First-principles data

Crystal, Symmetry, System, Functional, Remark, Substitution energy E_sub [eV]
ilmenite-type ZnSiO3, R-3, "Fe substituting for Zn, 1 in 8", hybrid DFT (HSE06), doubtful: it includes the strain energy of another functional's geometry, -0.14
Ba5Ta4O15, P-3m1, "Sn substituting for Ta (3-fold site), 1 in 4", optB86b-vdW, doubtful: it includes the strain energy of another functional's geometry, 6.96
La₉AlSn₂, "P4/mmm, No. 123", "In-on-Sn substitution, 1/4 substitution", DFT (r2SCAN), -, 0.62
ZnGaAlSe3Te, P1, "Sb substituting for Te, 1 in 5", PET-OMat-S (machine-learned potential), -, 1.42
cubic Pt₃Al, -, "Sn-on-Al substitution, 1/8 substitution", DFT (r2SCAN), -, 1.35
AlBNP, R3m, "Cd substituting for Al, 1 in 13", r2SCAN+D3(BJ), doubtful, 3.19
Ta₂Si, "I4/mcm, No. 140", "Hf-on-Ta substitution, 1/16 substitution", MS-PBEl, doubtful: it includes the strain energy of another functional's geometry, -0.24
Cu2HgSnTe4, I-42m, "Re substituting for Hg, 1 in 4", SevenNet-0 (machine-learned potential), -, 1.92